First-principles data

DFT (r2SCAN) gives KPd4Sn2 (I4/mcm) a mass density of 8.19 g/cm^3, an E_compound − E_competing phases of 19 meV/atom, a cohesive energy of the solid of 3.85 eV per atom and a density of states at the Fermi level of 0.41 per eV per atom.
DFT (r2SCAN) gives the neutral Pt vacancy (VPt) in ScPtSi (Pnma, #62) a change in net magnetic moment per vacancy of 0.00 Bohr magnetons.
r²SCAN+rVV10 predicts that Li2BeSiO4 (C2221) has a total magnetic moment per atom of 0.0 μB/atom.
DFT (PBEsol) predicts that ScGaO3 (C2/m) has a total magnetic moment per atom of 0.0 μB/atom.